Simulation summary

the transition state of the gas-phase reaction Ru(chd)(CO)2 + Si(OH)3(Si(OH)3) → Ru(Si(OH)3)2(chd)(CO)2 (singlet path; second reactant: a molecular model of an oxygen vacancy, which is an Si-Si bond; surface modeled: silica; chd: 1,3-cyclohexadiene) was studied in ωB97X-D3(BJ), where its modulus of the imaginary frequency ω‡ equals 72 cm-1 and its net Hirshfeld charge on the first reactant moiety equals 0.03 e.
the transition state of the gas-phase reaction WCl5 + cyclo[NHSiH2NHSiH2] → W(cyclo[NSiH2NHSiH2])Cl4 + HCl (doublet path; second reactant: a molecular model of a silazane ring of two Si; surface modeled: silicon nitride) was studied in ωB97X-D3(BJ), where its modulus of the imaginary frequency ω‡ equals 757 cm-1, its net Hirshfeld charge on the first reactant moiety equals -0.04 e and its N_α − N_β on the first reactant fragment equals 0.99.
the RhCl₃ + HI → RhCl₂I + HCl protolysis transition state in the gas phase (singlet path) was studied in ωB97X-D3(BJ), where its modulus of the imaginary frequency ω‡ equals 522 cm-1 and its net Hirshfeld charge on the first reactant moiety equals -0.34 e.
Within ωB97X-D3(BJ), the transition state of the gas-phase protolysis Ni(CH2CHCH2)Cp + CH3OH → Ni(CH3O)Cp + CH3CHCH2 (singlet path) (remark: spin-contaminated) is found to have a modulus of the imaginary frequency ω‡ of 1419 cm-1, a net Hirshfeld charge on the first reactant moiety of 0.04 e and a magnitude of the net spin population on the first reactant's atoms of 0.02.
Within ωB97X-D3(BJ), the gas-phase ligand-exchange TS for Ti(CH₃)Cl₃ + AlH₃ → TiHCl₃ + AlH₂(CH₃) (singlet path, step 2 of 2) is found to have a modulus of the imaginary frequency ω‡ of 143 cm-1, a Ti–Al bond length (additional bond between the reactants) of 2.68 Å, a Ti-Al Mayer bond order (extra bond between the reactants) of 0.39 and a net Hirshfeld charge on the first reactant moiety of -0.01 e.
the transition state of the gas-phase oxidative addition IrCp(CO) + NH3 → IrH(NH2)Cp(CO) (singlet path) was studied in ωB97X-D3(BJ), where its modulus of the imaginary frequency ω‡ equals 1294 cm-1 and its net Hirshfeld charge on the first reactant moiety equals 0.03 e.
the gas-phase ligand-exchange TS for SiH₃N(CH₃)₂ + AlCl₃ → SiH₂ClN(CH₃)₂ + AlHCl₂ (singlet path) was studied in ωB97X-D3(BJ), where its modulus of the imaginary frequency ω‡ equals 129 cm-1, its Si–Al bond length (additional bond between the reactants) equals 2.87 Å, its Si-Al Mayer bond order (extra bond between the reactants) equals 0.17 and its net Hirshfeld charge on the first reactant moiety equals 0.12 e.
Within ωB97X-D3(BJ), the transition state of the gas-phase oxygen transfer Ir(acac)(CO) + N2O → IrO(acac)(CO) + N2 (singlet path; acac: acetylacetonate) is found to have a modulus of the imaginary frequency ω‡ of 373 cm-1, an Ir–N bond length for the shorter additional bond between the two reactants of 1.94 Å, a MBO(Ir–N) for the shorter additional inter-reactant bond of 0.71, an iridium–nitrogen interatomic distance (longer additional reactant–reactant bond) of 3.00 Å, a Mayer bond order of the longer additional Ir-N bond between the two reactants of 0.12 and a net Hirshfeld charge on the first reactant moiety of 0.35 e.
Within ωB97X-D3(BJ), the gas-phase silyl-transfer TS leading from the reactants IrCl₃ and Si₂H₆ to the products Ir(SiH₃)Cl₂ and SiH₃Cl (triplet path) is found to have a modulus of the imaginary frequency ω‡ of 232 cm-1, an Ir–H bond length (additional bond between the reactants) of 1.65 Å, an Ir-H Mayer bond order (extra bond between the reactants) of 0.54, a net Hirshfeld charge on the first reactant moiety of -0.22 e and a N_α − N_β on the first reactant fragment of 1.34.
the transition state of the gas-phase ligand exchange Ni(CH2CHCH2)Cp + SiH2Cl2 → NiHCp + SiHCl2CH2CHCH2 (singlet path) was studied in ωB97X-D3(BJ), where its modulus of the imaginary frequency ω‡ equals 111 cm-1, its Ni–Si bond length (additional bond between the reactants) equals 2.31 Å, its Ni-Si Mayer bond order (extra bond between the reactants) equals 0.48 and its net Hirshfeld charge on the first reactant moiety equals 0.13 e.
the transition state of the gas-phase silylation Ti(N(CH3)2)3Cp + SiH4 → Ti(N(CH3)2)2(SiH3)Cp + HN(CH3)2 (singlet path) was studied in ωB97X-D3(BJ), where its modulus of the imaginary frequency ω‡ equals 658 cm-1 and its net Hirshfeld charge on the first reactant moiety equals 0.41 e.
the gas-phase ligand-exchange TS for Rh(CH₂CHCH₂)₃ + SiCl₄ → Rh(CH₂CHCH₂)₂Cl + SiCl₃CH₂CHCH₂ (singlet path) was studied in ωB97X-D3(BJ), where its modulus of the imaginary frequency ω‡ equals 204 cm-1 and its net Hirshfeld charge on the first reactant moiety equals 0.02 e.